Simulation summary

Formula; Symmetry; Case; Theory; Remark; Result
NiSbAs; P21/c; on the lattice of IrSbAs; PBEsol; -; density of states within about 0.4 eV of the Fermi level 0.528 states/eV per atom
BaCrF6; R-3m, #166; +1% equibiaxial strain in (0001); PBEsol+DMFT; -; theoretical band gap 0.67 eV
Li2CrOBr5; Cm; -; revPBE0; doubtful: it relaxed to a cell whose proportions differ from the given one's by over 8%; volume 32.3 Å³ per atom
CsSrGaCl6; P312, #149; -; r2SCAN; -; electron effective mass 0.93 electron masses
FrLiHgTeSe; C222_1, #20; -; r2SCAN; -; "hole mass (harmonic mean over directions) 0.403 m_e; highest zone-centre vibration of the computed cell 283.3 cm⁻¹; energy of mixing from FrLiHgSe2 and FrLiHgTe2 in the I-4m2 structure 8.726 meV/atom"
B2PAs; P-4m2, #115; under 4 GPa; GFN1-xTB (tight binding); -; theoretical band gap 1.56 eV
BeCu2GeS4; I-42m, #121; -; PBEsol+D3; -; hole mass (harmonic mean over directions) 0.296 m_e
CoNiGeSi; Pmn2_1, #31; -; PBEsol; -; bulk modulus 183 GPa
La2YScO6; R3, #146; -; rVV10; doubtful: it includes the strain energy of another functional's geometry; formation energy -3.66 eV per atom
LaY2AlN; P4/mmm, #123; -; PET-OMAD-S (machine-learned potential); -; bulk modulus 77 GPa
Cd3AsClI2; Pm; -; PBEsol; -; "hole mass (harmonic mean over directions) 0.229 m_e; shear modulus (Hill average) 6.79 GPa; Young's modulus (Hill average) 18.33 GPa; Poisson's ratio (Hill average) 0.349; longitudinal speed of sound in a polycrystal 2.461 km/s"
CsHSe; P21/m; -; r2SCAN; -; static dielectric constant 5.9
RbCaH3; Pm-3m; -; AFQMC; -; cohesive energy 2.434 eV/atom
LiTiPdAl; F-43m; -; r2SCAN; -; "lattice constant a 6.125 Å; density 5.441 g/cm³; mean distance to the nearest neighbour 2.652 Å"
V3Mo2; R-3m, #166; -1.5% uniaxial strain parallel to [0001]; PBEsol; -; lowest optical phonon at the zone centre (negative if imaginary) 210.1 cm⁻¹
cesium silver bismuth bromide; Fm-3m, #225; under 4 GPa; TASK; -; hole mass (harmonic mean over directions) 0.316 m_e
YInAl2N4; I-4; +1.5% biaxial strain in the (001) plane; TPSS; -; theoretical smallest direct gap 2.048 eV
Cu2Al2SeSTe2; C2, #5; -; vdW-DF2; -; volume 26.2 Å³ per atom
CaHAs; Pnma, #62; -; PBEsol; -; lowest optical phonon at the zone centre (negative if imaginary) 70.66 cm⁻¹
BaSr2O3; P-3m1, #164; -; PBEsol; -; bulk modulus 87 GPa
KTl3Br4; Pm-3m, #221; -; LDA; -; "hole mass (harmonic mean over directions) 0.293 m_e; energy of mixing from KBr and TlBr in the Fm-3m structure -5.353 meV/atom"
CaAlBiO; P6_3mc, #186; -; r2SCAN; -; theoretical band gap 1.22 eV
LaPdP; I4_1md, #109; -; r2SCAN+rVV10; -; density of states within about 0.2 eV of the Fermi level 0.356 states/eV per atom
Rb5CuSb2; R-3m, #166; -; HSE06; -; theoretical band gap 1.29 eV